First-principles data

| formula | symmetry | case | functional | remark | result |
|---|---|---|---|---|---|
| Rh substituting for Ru in amorphous Ru₇₀Ta₃₀ | - | site-averaged | r²SCAN | this method missed its lab check; a learned potential made the glass; sites were chosen for an easy hop of the host's atom | ΔQ relative to Ru self-diffusion (ΔE_m − E_b, vacancy mechanism, E_b > 0 for attraction) -0.16 eV |
| bond cleavage in adsorbed SiHF₃ yielding SiF₃* + H* on the Mo/Si termination of tetragonal MoSi₂(110) | - | - | harmonic transition-state theory on rev-vdW-DF2 | this method missed its lab check on barriers; it probably has a faster way to split; DFT didn't follow the whole path; an earlier saddle may be higher | log10 k_f(200 °C) in s⁻¹ 3.0; log10 k_f(300 °C) in s⁻¹ 4.7; log10 k_f(400 °C) in s⁻¹ 5.9; log10 of the reverse rate constant in s⁻¹ at 300 °C, per site at unit coverages 2.8; log10 of the probability of reaction per surface impingement from the gas at 300 °C -2.0 |
| reaction Co(acac)* → Co* + acac* on Si-terminated CoSi2(111) | - | acac: acetylacetonate | harmonic transition-state theory on optB88-vdW//rev-vdW-DF2 | the same calculation in rev-vdW-DF2 missed its lab check on barriers; the barrier may be too low, as DFT didn't follow the whole path | log10 k_f(200 °C) in s⁻¹ 8.8; log10 k_f(300 °C) in s⁻¹ 9.7; log10 k_f(400 °C) in s⁻¹ 10.4; log10 of the reverse rate constant in s⁻¹ at 300 °C, per site at unit coverages 7.3 |
| amorphous In-Ga oxide (In:Ga = 3:1) | - | O atom (neighbours Ga at 1.80 Å (which has 4 O), In at 2.12 Å (6 O), In at 2.16 Å (5 O); 5.28 Å from the defect) at an O vacancy holding one H (charge 0; as H on metal; the missing O was bonded to 2 In and 2 Ga; nearest metals Ga at 2.0 Å, In at 2.3 Å, Ga at 2.4 Å, In at 2.4 Å and Ga at 3.4 Å) | r²SCAN | a learned potential made the glass; it may ionize in a larger cell; this form is never the stable one in HSE06 | local s spin magnetization inside the PAW sphere 0.006 electrons; spin-up minus spin-down p occupancy of the atom's PAW sphere 0.051 electrons |
| Ru₂Al₃ | I4/mmm, tetragonal | randomly distributed Al vacancies, 12.0 defects per 100 lattice sites, i.e. 20% of the Al sublattice | GGA-PBEsol | the lattice partly rebuilt itself on relaxing; a cell changed shape, which a film might not allow; not fully relaxed | typical d_NN(Ru–Ru) 2.77 Å; typical shortest Ru–Al distance for each Ru atom 2.48 Å; typical d_NN(Al–Al) 2.64 Å |
| Hf₂PbC MAX phase | - | - | r²SCAN+SOC + Boltzmann transport | the same calculation in r2SCAN missed its lab check | phonon-limited electrical resistivity along a at 295 K 14.0 μΩ cm; phonon-limited electrical resistivity along c at 295 K 100 μΩ cm; direction-averaged phonon-limited resistivity at 295 K 19.6 μΩ cm |
| the gas-phase dissociative electron attachment e⁻ + ZnH(OMe) → ZnH + OCH3⁻ | - | - | r²SCAN-D4//ωB97X-D3(BJ) | not checked against measurements | thermochemical threshold at 0 K 2.10 eV |
| amorphous In-Zn mixed oxide with a molar In-to-Zn ratio of 5:1 | - | In atom (neighbours O at 1.97, 2.00, 2.03 and 2.22 Å; nearest metal In at 3.00 Å; 2.42 Å from the defect) at an O vacancy (charge +2; the missing O was bonded to 1 In and 2 Zn; nearest metals In at 2.4 Å, Zn at 2.4 Å, Zn at 2.7 Å, In at 3.6 Å and In at 3.7 Å) | HSE06 on r²SCAN geometries | such values missed their lab check, which had only other elements; a learned potential made the glass | ¹¹⁵In quadrupolar coupling constant C_Q 528 MHz; electric-field-gradient (EFG) asymmetry η 0.71 |